Calculated properties

| crystal | method | remark | result |
|---|---|---|---|
| cubic CoSi(110)/cubic CsAu(110) | r²SCAN+rVV10 | this method failed a lab check: work of separation | work of separation W$_{sep}$ 1.03 J/m^2 |
| tetragonal Pd$_{4}$S(100)/tetragonal InGaP$_{2}$(112) [zincblende (110)] | r²SCAN+rVV10 | this method failed a lab check: work of separation | work of separation W$_{sep}$ 2.68 J/m^2 |
| P3121 Te(10-10) on P63/mmc InSe(0001) | r²SCAN+rVV10 | - | work of separation W$_{sep}$ 0.24 J/m^2; minimum distance across the interface d$_{min}$ 3.49 Å; interface dipole Δ -0.10 eV |
| F-43m BN(110) on Fm-3m Cs2PtCl6(110) | r²SCAN+rVV10 | - | work of separation W$_{sep}$ 0.27 J/m^2; minimum distance across the interface d$_{min}$ 2.24 Å; interface dipole Δ 0.58 eV |
| I-42d AgInSe2(101) on I-42d CdGeAs2(101), fit 2 | r²SCAN+rVV10 | - | ideal work of separation 0.62 J/m^2; closest atomic contact across the interface 2.58 Å; interface dipole Δ 0.63 eV |
| film of Sn(100) on ZrO$_{2}$(001) (baddeleyite type) | r²SCAN+rVV10 | this method failed a lab check: a work of adhesion's change between two substrates | work of separation W$_{sep}$ 0.65 J/m^2; interfacial work of adhesion (bounded above by 2γ of the metal) 0.65 J/m^2; angle of contact 85 degrees |
| cubic PbTe(100)/orthorhombic Rb$_{2}$S$_{3}$(110) | r²SCAN+rVV10 | - | work of separation W$_{sep}$ 0.28 J/m^2; minimum distance across the interface d$_{min}$ 2.93 Å; interface dipole Δ 0.98 eV |
| hexagonal Nb$_{3}$Se$_{4}$(10$\bar{1}$0)/orthorhombic Sr$_{2}$PdO$_{3}$(001) | r²SCAN+rVV10 | this method failed a lab check: work of separation | work of separation W$_{sep}$ 1.49 J/m^2 |
| Pbam PbZrO3(001) on Pnma Sb2S3(100) | r²SCAN+rVV10 | - | work of separation W$_{sep}$ 0.43 J/m^2; minimum distance across the interface d$_{min}$ 2.08 Å; interface dipole Δ -0.27 eV |
| monoclinic CuAl(001)/cubic ScPd$_{3}$(100) | r²SCAN+rVV10 | - | work of separation W$_{sep}$ 4.56 J/m^2; minimum distance across the interface d$_{min}$ 2.43 Å; contact potential difference Φ(CuAl) − Φ(ScPd$_{3}$) -0.83 eV |
| cubic LaMg(100)/C15 PrMg$_{2}$(100) | r²SCAN+rVV10 | - | work of separation W$_{sep}$ 1.66 J/m^2; minimum distance across the interface d$_{min}$ 2.98 Å; contact potential difference Φ(LaMg) − Φ(PrMg$_{2}$) 0.12 eV |
| monoclinic HfSe$_{3}$(001)/tetragonal CaHCl(001) | r²SCAN+rVV10 | - | work of separation W$_{sep}$ 0.22 J/m^2; minimum distance across the interface d$_{min}$ 3.47 Å; interface dipole Δ -0.09 eV |